First-principles data

formula; space group; system; method; remark; result
non-crystalline In–Ga–Zn oxide with [In]:[Ga]:[Zn] = 1:2:1; -; "O atom (bonded to 2 Ga and 2 Zn; 2.81 Å from the defect) at interstitial H (charge +1; as a hydroxyl; nearest metals Zn at 2.2 Å, Zn at 2.6 Å, Ga at 2.7 Å, Ga at 2.8 Å and In at 2.9 Å)"; LAK on r2SCAN geometries; "such values missed their lab check; a learned potential made the glass"; nuclear quadrupole coupling constant C_Q of ¹⁷O -2.47 MHz
TiB2; #191; interstitial beryllium; optB86b-vdW on r2SCAN geometries; "not checked against measurements; may not be converged with the cell's size; it pushes an atom of B off its site"; heat of solution of Be from bulk beryllium 5.94 eV
wz-GaN:Zn,Sn with 12.5% Zn and 12.5% Sn as percentages of all cation sites; -; no applied stress, one SQS realization with cell contents Ga36Zn6Sn6N48; HSE06 on r2SCAN+rVV10 geometries; this method missed its lab check; calculated bandgap energy (counting any defect levels) 1.76 eV
AlSb:Si (F-43m, N_Si = 5.4×10²⁰ cm⁻³, 3.12% of Sb sites); -; periodically repeated neutral impurities, r2SCAN+rVV10 lattice of the pure host; DFT (r2SCAN); not checked against measurements; Δ(E_VBM − E_F) on switching on spin-orbit coupling for the pristine host in the rigid-band approximation (RBA) at the same p-type carrier density 0.132 eV
gaseous Ni(OAc)2; -; name: bis(acetato)nickel; G0W0@ωB97X-D3(BJ)//ωB97X-D3(BJ); "not checked against measurements; a ground state's spin is unsure"; "electron binding energy of occupied level 1, numbered downward from the highest with degenerate levels taken together 10.4 eV; electron binding energy of occupied level 2, numbered downward from the highest with degenerate levels taken together 10.8 eV; electron binding energy of occupied level 3, numbered downward from the highest with degenerate levels taken together 10.9 eV; electron binding energy of occupied level 4, numbered downward from the highest with degenerate levels taken together 11.3 eV; electron binding energy of occupied level 5, numbered downward from the highest with degenerate levels taken together 11.3 eV; electron binding energy of occupied level 6, numbered downward from the highest with degenerate levels taken together 11.6 eV"
diamond cubic Si; Fd-3m; Bi on Si's site next to Te on Si's site, net spin 0 μB at charge +1 and 1 μB at charge 0; DD-r2SCAN; it has rearranged away from the named sites; "offset ΔQ of the potential energy curve minima for charge states +1 and 0 0.80 amu^½ Å; peak atomic displacement for the +1/0 charge-state pair 0.05 Å"
transition state in the aqueous cleavage of the Ga-O bond of Ga(OH)2(H2O)-OZn(OH)(H2O)2 (a cluster model of an oxide of In, Ga, Zn or Sn, such as IGZO or ITO) by OH⁻; -; "3 further explicit waters, etchant at 1 mol/L, hydrolysis; at this point: Ga-O breaks"; B3LYP-D4/C-PCM; -; imaginary frequency magnitude 84 1/cm
non-crystalline In-Ga oxide of metal composition In:Ga = 1:2; -; "In atom (bonded to 6 O; 3.34 Å from the defect) at an O vacancy (charge +2; the missing O was bonded to 1 In and 2 Ga; nearest metals Ga at 2.1 Å, Ga at 2.2 Å, In at 2.9 Å, In at 3.3 Å and Ga at 3.4 Å)"; HSE06 on r2SCAN geometries; "such values missed their lab check, which had only other elements; a learned potential made the glass"; nuclear quadrupole interaction constant C_Q(¹¹⁵In) -301 MHz
α-cristobalite SiO2(101) surface with 4.9 single silanol groups/nm²; -; "reaction O-SiH2(NEt2)* + H2O → O-SiH(NEt2)(OH)* + H2 (co-reactant's ligand exchange; following O-H* + SiH2(NEt2)2 → O-SiH2(NEt2)* + HNEt2; the grafted Si is bonded to one O of the surface), 1.63 nm² surface cell"; transition-state theory on HSE06-D3(BJ)//r2SCAN+rVV10; "r2SCAN+rVV10 missed its lab check on barriers; a higher saddle may lie on the way"; "log10 k for the surface reaction of the adsorbed reactant (k in s⁻¹, 300 °C) -1.3; log10 k for the surface reaction of the adsorbed reactant (k in s⁻¹, 400 °C) 0.6"
ceria (CeO2); -; strontium substitutional on cerium; DFT (r2SCAN); -; "nearest-neighbour Sr–O distance, charge state +2 2.41 Å; off-centre displacement of the Sr atom at charge +2 0.01 Å; nearest-neighbour Sr–O distance, charge state 0 2.44 Å; off-centre displacement of the Sr atom at charge 0 0.07 Å"
the reaction SiH(CH3)3* → Si(CH3)3* + H* on Mo(110) precovered with 4.5 N(CH3)2 per nm²; -; 1.12 nm² cell; harmonic transition-state theory on RPBE//rev-vdW-DF2; "the layer rearranges into a higher form than its reference, and a lower one may exist; may be too fast, as any rise to the separated fragments isn't counted; the reactant is unbound in this method, so this means little"; "log10(k_1/s⁻¹), forward step, T = 200 °C -18.7; log10(k_1/s⁻¹), forward step, T = 300 °C -13.6; log10(k_1/s⁻¹), forward step, T = 400 °C -10.1"
single Pb atom on freestanding monolayer 1H-MoS2 with a top-and-bottom S pair both substituted by O; -; transition-state structure for through-plane migration across the sheet; r2SCAN+rVV10; -; E_def(sheet) 7.92 eV
an N vacancy with added 2 H near the interface of Si3N4 on the polar faces of GaN; -; 1.4 Å into the amorphous Si3N4 from interface 2, the N face, (000-1), of GaN against Si3N4; TASK; "one site in one model; one charge is only metastable; the passivant doesn't stay bonded at the defect; the same calculation in HSE06 missed its lab check"; "+3/+2 CTL relative to the GaN VBM 3.13 eV; +2/+1 CTL relative to the GaN VBM -0.73 eV"
SiO2/Si3N4; -; "added Br atom (bonded to 1 Si at 2.19 Å; 1.0 Å into the amorphous SiO2 from the interface) at a Si dangling bond (backed by two N and one O) with added Br (charge 0; 0.2 Å into the amorphous SiO2 from the interface) in a stack"; hybrid DFT (HSE06); one small model of the interface; IAO-derived net atomic charge q(Br) in the ground state -0.18 e
bare β-Ga2O3(010); -; "C atom (bonded to 3 H and Si; C-Si 1.88 Å) of intact adsorbed SiMe2(NMe2)2, coverage 0.73 per nm²"; r2SCAN ΔSCF on r2SCAN+rVV10 geometries; "its lab check passed, but had no case like this; the surface is metastable, as it has a lower form; at best metastable, as a reacted form is lower"; C 1s BE (vs. E_vac of the adsorbate-free surface, one-point calibration to experiment) 291.09 eV
one N2 molecule on free-standing monolayer H-phase MoS2 with a seven-atom vacancy of one Mo and its six S neighbours; -; -; rev-vdW-DF2 on r2SCAN+rVV10 geometries; "r2SCAN+rVV10 missed its lab check on the few such cases measured; the empty opening is metastable; the gas bonds to the opening on its way, and may stay there; the molecule can also react with the sheet; partly strain, at r2SCAN+rVV10's lattice constant"; "energy of the penetration transition state with respect to the free gas 0.050 eV; E_a for membrane permeation (from the physisorbed state) 0.172 eV"
shorted MFM stack of RuAl(110)/o-Hf0.5Zr0.5O2(001) (Pca21)/RuAl(110); -; 10 cation planes in the ordered alloy film, lattice mismatch taken up by straining the CsCl-type RuAl, sharp-interface monodomain model, polarization relative to the cubic fluorite parent; TASK on r2SCAN+rVV10 geometries; "the same calculation in r2SCAN+rVV10 missed its lab check; includes any change in the interface's bonding"; electron barrier with polarization pointing away from the electrode minus that with it pointing toward the electrode -0.05 eV
m-HfO2; -; carbon substitutional on oxygen next to a tin substitutional on hafnium, 3-fold Hf-coordinated O site, mean distance 2.08 Å, total magnetic moment 0 μB for q = +2 and 1 μB for q = +1, metastable configuration for q = +1; DFT (r2SCAN); "it has rearranged away from the named sites; one charge is never the lowest (negative U); the host also self-traps holes; such energies were too low in their lab check"; E_em for hole capture at q = +1 (vertical, if radiative) 2.74 eV
gas-phase dissociative electron attachment e⁻ + Mg(NEtMe)2 → Mg(NEtMe) + NEtMe⁻; -; -; B2GP-PLYP-D3(BJ)//ωB97X-D3(BJ); not checked against measurements; thermochemical reaction threshold ΔE(0 K) 2.40 eV
amorphous InGaZnO4 with an amorphous HfO2 overlayer; -; "O atom (bonded to 1 H at 0.98 Å and 2 Hf at 2.09 to 2.31 Å; bonded to the added H; 4.1 Å into the amorphous HfO2 from the interface) at an O vacancy with added 2 H (charge +4; 5.3 Å into the amorphous HfO2 from the interface) in a stack"; hybrid DFT (HSE06); "one small model of the interface; includes a wider rearrangement of the stack; the passivant doesn't stay bonded at the defect"; IAO-derived net atomic charge q(O) in the ground state -0.80 e
an extra F atom in amorphous Ta50C25N25; -; mean over cells, at the highest saddle of the easiest endless path; DFT (r2SCAN); a learned potential made the glass; "first-neighbour distance of F 2.08 Å; fluorine coordination number 5"
InGaZnO4; #10; tungsten substitutional on gallium, Ga/Zn order: rows, defect charge: +1, spin S: 1, approx. point group: Cs; DD-PBE0 on HSE06 geometries; -; "total net spin on gallium atoms 0.03 electrons; total net spin on indium atoms 0.02 electrons; total net spin on oxygen atoms 0.46 electrons; total net spin on tungsten atoms 1.48 electrons; total net spin on zinc atoms 0.02 electrons"
freestanding (001)-oriented monoclinic HfO2 (P21/c) thin film with a thickness of 6 cation layers; -; 2 × 1 lateral supercell, no passivation, Sc_Hf ×2 and V_O ×1 per 53 Å² cell, dopants in the mid-slab layers; r2SCAN+rVV10; not checked against measurements; "mean effective coordination number (ECoN) of Sc 5.6; average length of the bonds formed by scandium 2.098 Å; avg. Sc partial charge (Bader) 2.08 e; d_min(Sc–Sc) 3.89 Å; separation of the closest Sc–V_O pair 2.23 Å; average bond vector change in regions remote from the dopants 0.04 Å"
interstitial H near the interface of Al2O3 on In-terminated InAs(001); -; 7.1 Å into the InAs from interface 1, the upper cation-terminated (001) face of InAs against Al2O3, bonded to 1 As at charge +1, bonded to 1 In at charge -1, Fermi level at the VBM of InAs, against H2 molecules; hybrid DFT (HSE06); "one site in one model; not checked against measurements"; "E^f (q = +1) 0.46 eV; E^f (q = 0) 1.80 eV"
non-crystalline In-Zn oxide of metal composition In:Zn = 1:5; -; "Zn atom (bonded to 3 O; to 4 O without the defect; 3.49 Å from the defect) at interstitial H (charge -1; as a hydroxyl; nearest metals Zn at 2.2 Å, Zn at 2.3 Å, Zn at 2.4 Å, Zn at 2.4 Å and Zn at 2.5 Å)"; HSE06 on r2SCAN geometries; "such values missed their lab check; a learned potential made the glass; metals trap two of the electrons, and in HSE06 such forms are almost never as stable as charge +1; includes a lasting rearrangement of the glass"; ⁶⁷Zn NMR quadrupolar coupling parameter C_Q 48.6 MHz
HfZrO4; #7; silicon substitutional on hafnium next to a missing oxygen atom, O site, 2 Hf + 1 Zr neighbours at a mean 2.11 Å, net moment 1 μB at charge +1 and 0 μB at charge 0, metastable form at charge +1; HISS; "it has rearranged away from the named sites; one charge is never the lowest (negative U); the host also self-traps holes; such values missed their lab check"; photoluminescence linewidth at 0 K for recombination of a valence-band hole with the defect in charge state 0 0.58 eV
clean rutile SnO2(110) slab; -; ordered monolayer of the phosphonic acid C10H6F17O3P (R-PO(OH)2 → RPO3H* + H*, R = 1H,1H,2H,2H-perfluorodecyl, H* on a surface anion); optB88-vdW on rev-vdW-DF2 geometries; "not checked against measurements; sensitive to the slab's thickness; a small difference, which magnifies errors; at one density or more, a proton has passed between the heads, so the equation gives their average form; at one density or more, protons moved, so the layer isn't quite the equation's product"; reaction energy ΔE_r per molecule inserted into the monolayer (from 2.33 to 3.11 molecules/nm², negative if downhill) -2.5 eV
the reaction NH3* + O* → NH2* + OH* on Ir(111) precovered with 9.7 O per nm²; -; 1.03 nm² cell; rev-vdW-DF2; "this method missed its lab check on clean surfaces' barriers; the layer rearranges into a higher form than its reference, and a lower one may exist; the search may have missed a lower arrangement of the layer"; "activation energy relative to the separately adsorbed reactants 0.70 eV; activation barrier for the back reaction starting from separately adsorbed products 0.08 eV; ΔE_TS relative to the clean surface (gas-phase reference for both) 0.95 eV"
MgZn3Se4; #215; antimony substitutional on selenium, chemically ordered alloy; G0W0@r2SCAN + r2SCAN relaxation energies; "the host's gap may be too narrow; not converged with the cell's size; not checked against measurements"; acceptor ionization energy (0/−) 1.53 eV
O vacancy near an interface of the HfO2/SiO2/Si(110) stack; -; 0.3 Å into the amorphous SiO2 from interface 2, the first interface of SiO2 with HfO2, at a site bonded to 1 Hf + 1 Si, Fermi level at the VBM of Si, against O2 molecules; DFT (r2SCAN); "one site in one model; includes a wider rearrangement of the stack; not checked against measurements"; E^f (q = +1) 5.50 eV
CH3OH* + Cl* → CH3O* + HCl* over Ru(0001) at an Cl precoverage of 5.9 per nm²; -; 1.02 nm² surface supercell; optB88-vdW//rev-vdW-DF2; "the same calculation in rev-vdW-DF2 missed its lab check on clean surfaces' barriers; the saddle has no imaginary mode on a rigid slab; the barrier may be too low, as DFT didn't follow the whole path; DFT didn't follow the whole path; the saddle is mainly another motion than the bond's breaking"; "activation energy relative to the separately adsorbed reactants 1.65 eV; activation barrier for the back reaction starting from separately adsorbed products 0.62 eV"
wurtzite AlN; -; yttrium substitutional on aluminum next to interstitial hydrogen, charge -1, Cs symmetry, local vibrational mode: the 2nd highest of 3; DFT (r2SCAN); -; "KE(defect H)/KE(mode) 0.97; angle of the mode eigenvector to the crystallographic c axis at the defect's hydrogen atom 89 deg"